Simulation summary

reaction Ru(acac)2(CO)2* → Ru(acac)2(CO)* + CO* on Ru(0001) precovered with 4.4 C2H5 per nm², 1.59 nm² cell, acac: acetylacetonate by rev-vdW-DF2 (remark: this method missed its lab check on clean surfaces' barriers; the layer rearranges into a higher form than its reference, and a lower one may exist; the search may have missed a lower arrangement of the layer) -> barrier height from the adsorbed reactant to the transition state 0.39 eV, change in transition-state energy from the clean surface, with both energies relative to the gas 1.75 eV
cod dissociation from adsorbed IrO(cod) on Ir(100), cod: 1,5-cyclooctadiene by r2SCAN+rVV10//rev-vdW-DF2 (remark: the same calculation in rev-vdW-DF2 missed its lab check; further bonds break past the saddle) -> barrier height from the adsorbed reactant to the transition state 2.55 eV